Computed values

Task: estimate the r2SCAN meta-GGA result for the (11-1) surface of CaY3CuAu3Si4 [C2/m].
Answer: surface energy γ 1.20 J m-2

Q: What does r2SCAN meta-GGA give for Y$_{6}$Mg$_{6}$N$_{4}$Se$_{7}$Br$_{2}$F$_{2}$(132) [C2/m, monoclinic]?
A: The surface energy γ is 0.62 J m-2.